Calculated properties

Si(001)-2×1 surface without adsorbates, band of the rock of SiH3 bonded to Si (2 modes per cell) at the reacting site after the step SiH4(g) → SiH3* + H* (at the two atoms of one dimer (bare Si and bare Si)), supercell cross-section 2.4 nm²
functional: GGA-PBEsol
remark: the product may have lower forms
mean harmonic wavenumber weighted by IR intensity: 493 1/cm